{"formula": "Cd2Hg4SeS5", "sg": "P1", "xc": "hybrid DFT (HSE06)", "remark": "doubtful: it includes the strain energy of another functional's geometry", "energy of mixing from CdHg2Se3 and CdHg2S3 in the Cc structure [meV/atom]": 4.624}